Simulation summary

Within r2SCAN meta-GGA, GeSe4Zn2 [No. 121] is found to have a calculated Kane parameter Ep for the transition across the lowest direct bandgap of 2.96 eV. Ba2Zr7O16 [R-3] was studied in r2SCAN meta-GGA, where its shear modulus μ equals 86 GPa and its tensile modulus equals 224 GPa. Mo8W [No. 139] was studied in derived from Eliashberg theory (on r2SCAN's linear response, with PBEsol's spin-orbit correction), where its defect-free depairing current density jdp equals 5.1 MA/cm². BCo6Ta2 [No. 225] was studied in r2SCAN meta-GGA (remark: the magnetic order is undecided), where its maximum local magnetic moment equals 0.60 μ_B, its net magnetization equals 0.00 T, its spin polarization ratio at the Fermi energy (absolute value) equals 0.00 % and its E(lowest non-FM order) − E(FM) equals -4 meV per magnetic atom.